[r²SCAN] Cs4ZnSe3 (space group P21/m, no. 11): volumetric mass density = 4.06 g/cm^3, energy above the convex hull of competing phases = 7 meV atom⁻¹, cohesive energy of the solid = 2.73 eV atom⁻¹
[HSE06] AgCu2AsS4 (space group I-4, no. 82): theoretical smallest direct band-gap energy Eg,dir = 1.22 eV, theoretical E_gap with SO coupling = 1.20 eV, volumetric mass density = 4.57 g/cm^3, energy above the convex hull of competing phases = 30 meV atom⁻¹